formula  space group  functional  result
(101)-oriented BeZnSi$_2$As$_4$ surface  I-4  r2SCAN+rVV10  surface energy 1.13 J m⁻²
Ca$_6$Pd$_5$  Immm  r²SCAN  bulk modulus B 50 GPa